Computed values

## molybdenum (Mo) (Im-3m), Si_Mo–Cl_Mo defect pair, 108-site supercell, 3.01 Å apart, on lattice sites 3.15 Å apart, sharing 4 host neighbours
r2SCAN meta-GGA results
shortest Cl-Mo interatomic distance: 2.54 Å
Cl off-site displacement: 0.33 Å